{"compound": "tetragonal LiMg2InTe4", "space_group": "I-4", "method": "HSE06+D3", "heat of formation [eV per atom]": -0.83}
{"compound": "hexagonal Cu3Sn", "space_group": "P63/mmc", "method": "r2SCAN", "heat of formation [eV per atom]": 0.03, "experimental value": "Cu3Sn (phase not stated): formation enthalpy = -30.1 kJ/mol, or -0.0781 eV/atom"}
{"compound": "Zr2Si3Sb", "space_group": "Cmcm", "method": "r2SCAN", "heat of formation [eV per atom]": -0.65}
{"compound": "Na8GaAl4HSi6BO26F", "space_group": "P1", "method": "r2SCAN", "heat of formation [eV per atom]": -2.70}